Computed values

Crystal & Symmetry & Method & Result \\
\hline
Ag₄FrCl₇ & Immm & r2SCAN+rVV10 & saturation magnetic polarisation J_s 0.032 T; spin polarization at the Fermi level -8 % \\
HfCdCsF₇ & Cmcm & r2SCAN shifted to the HSE06 gap & refractive index along the a axis at 589 nm 1.53; index of refraction along b at a wavelength of 589 nm 1.52; RI at 589 nm (along c) 1.52 \\
Mn₅CrV₄ & P4/mmm & r2SCAN meta-GGA & 450 nm reflectance 45 %; 550 nm reflectance 45 %; 633 nm reflectance 50 %; 650 nm reflectance 51 % \\
Zr4Co3Al16 & P4/mmm & r2SCAN meta-GGA & cell volume per atom 16.1 Å^3/atom \\
Cr₂FePbF₈ & P-1 & r2SCAN+U & conduction-band effective mass 0.88 m_e \\
BiSn₂Pt₉ & P4/mmm & r2SCAN meta-GGA & average Bader volume of Pt 17.5 Å3; average Bader volume of Sn 13.6 Å3; average Bader volume of Bi 16.8 Å3 \\
Ir₄MnZr₂Si₃ & P-4m2 & r2SCAN meta-GGA & zz component of the Zr electric-field-gradient tensor in its principal axis system 4.68 ×10²¹ V/m²; asymmetry parameter of the electric field gradient at Zr 0.82; Zr NQCC (absolute value) 19.9 MHz; highest Zr NQR frequency 5.43 MHz; zz component of the Mn electric-field-gradient tensor in its principal axis system 0.12 ×10²¹ V/m²; asymmetry parameter of the electric field gradient at Mn 0.00 \\
WBiO₄F & C2/m & r2SCAN meta-GGA & electron m* at 7° relative to the a axis 1.4 m_e; conduction-band effective mass along b 2.2 m_e; effective electron mass at 7° to the ab-plane normal 6.2 m_e \\
ZnAuMg₂ & P2₁/m & r2SCAN meta-GGA & Au–Zn nearest-neighbor distance 2.65 Å; Mg–Au nearest-neighbor distance 2.76 Å \\
Cr₃W & P4/mmm & r2SCAN meta-GGA & 450 nm reflectance 58 %; 550 nm reflectance 58 %; 633 nm reflectance 59 %; 650 nm reflectance 59 % \\
UMoB4 & Pbam & r2SCAN meta-GGA & density of states at the Fermi level with spin-orbit coupling 0.46 per eV per atom \\
TiS & P63/mmc & r2SCAN meta-GGA & lightness (L*) 79; colour parameter a* 0.00; b* 3; C* value in CIELAB color space 3 \\
K2Mn3Br8 & C2/m & r2SCAN+U+rVV10 & Mn–Br nearest-neighbor distance 2.65 Å; K–Br nearest-neighbor distance 3.19 Å \\
PbNi₆Y₁₂ & Im-3 & r2SCAN meta-GGA & zz component of the Pb electric-field-gradient tensor in its principal axis system 0.00 ×10²¹ V/m² \\
Al₃AgBa₂Ge₄ & P-4m2 & r2SCAN meta-GGA & formation energy -0.40 eV atom⁻¹ \\
RuCoCe₂ & Pmmn & r2SCAN meta-GGA & bare intraband plasma frequency ħω_p 3.28 eV; minimum principal-axis bare plasma energy ħω_p,min 2.76 eV; lowest volume plasmon energy E_p 9.47 eV; Q_LSP (−ε′/ε″) at 633 nm 0.08; opaque-surface solar absorptance α_sol 46 %; VLT (10 nm film) 25 % \\
CuPtZr₂ & Amm2 & r2SCAN meta-GGA & zz component of the Cu electric-field-gradient tensor in its principal axis system 3.74 ×10²¹ V/m²; asymmetry parameter of the electric field gradient at Cu 0.33; Cu NQCC (absolute value) 19.9 MHz; highest Cu NQR frequency 10.1 MHz \\
Co5PdPt2 & I4/mmm & r2SCAN meta-GGA & worst-axis resistivity scaling figure of merit ρ_0 × λ 8.02 ×10⁻¹⁶ Ω m²; spin polarisation of the current 49 % \\
WBiLi₂O₆ & R3 & r2SCAN meta-GGA & W–O nearest-neighbor distance 1.86 Å; Li–O nearest-neighbor distance 1.94 Å; Bi–O nearest-neighbor distance 2.14 Å \\
CuNiY₂C & P4/mmm & r2SCAN meta-GGA & wavelength of the dip in R(λ) 590 nm; reflectivity at the dip wavelength 45 % \\
Mo₃W₂Ta₄ & P-3m1 & r2SCAN meta-GGA & theoretical band gap 0.00 eV \\
CH3KO4S & P21/c & r2SCAN+rVV10 & zz component of the S electric-field-gradient tensor in its principal axis system 6.03 ×10²¹ V/m²; asymmetry parameter of the electric field gradient at S 0.12; S NQCC (absolute value) 10.1 MHz; highest S NQR frequency 5.07 MHz \\
AlPt₆Nb & P4/mmm & r2SCAN meta-GGA & Nb 4d orbital occupancy per atom 4.0; mean energy of the filled niobium 4d states measured from the Fermi level -4.30 eV; Pt 5d orbital occupancy per atom 8.9; mean energy of the filled platinum 5d states measured from the Fermi level -4.06 eV; Al 3p orbital occupancy per atom 2.1; mean energy of the filled aluminum 3p states measured from the Fermi level -5.26 eV \\
Sn₆Pd₆Ca₅ & Im-3m & r2SCAN meta-GGA & lightness (L*) 77; colour parameter a* -3; b* 11; C* value in CIELAB color space 11 \\
Sc₂CeRb₃S₆ & C2/m & HSE06 hybrid DFT & theoretical band gap 2.66 eV \\
ZnNi₆Sb & P-6m2 & r2SCAN meta-GGA & ω_p 2.82 eV; rms electron group velocity at E_F 2.42 ×10⁵ m/s; electrical resistivity times electron MFP 16.9 ×10⁻¹⁶ Ω m²; ħω_p,min 2.41 eV; maximum plasma frequency 3.51 eV; resistivity scaling figure of merit ρλ for the best axis 10.1 ×10⁻¹⁶ Ω m² \\
LaRu2CP & Cmcm & r2SCAN meta-GGA & worst-axis resistivity scaling figure of merit ρ_0 × λ 45.6 ×10⁻¹⁶ Ω m² \\
Cs2U2S5 & Cmce & r2SCAN+rVV10 & maximum spin moment within an atomic sphere 1.87 μ_B; energy difference E_non-AM − E_AM between the most stable non-altermagnetic and altermagnetic orders -7.2 meV per magnetic atom \\
RhCoLa₆ & R-3 & r2SCAN meta-GGA & average Bader volume of La 35.1 Å3; average Bader volume of Co 27.6 Å3; average Bader volume of Rh 33.3 Å3 \\
TaRbB₂O₆ & Pmn2₁ & r2SCAN meta-GGA & ΔE_hull 0.0 meV/atom; crystal binding energy relative to isolated atoms 6.59 eV atom⁻¹; theoretical density 4.56 g/cm^3; energy of formation including the spin-orbit interaction -2.780 eV atom⁻¹ \\
Na2Lu(CO3)(PO4) & P21/m & r2SCAN meta-GGA & energy separation between the two highest valence bands 0.00 eV \\
NpFrTe₂ & P6₃/mmc & r2SCAN+rVV10 & zz component of the Fr electric-field-gradient tensor in its principal axis system -26.3 ×10²¹ V/m²; asymmetry parameter of the electric field gradient at Fr 0.04; zz component of the Te electric-field-gradient tensor in its principal axis system 1.01 ×10²¹ V/m²; asymmetry parameter of the electric field gradient at Te 0.86 \\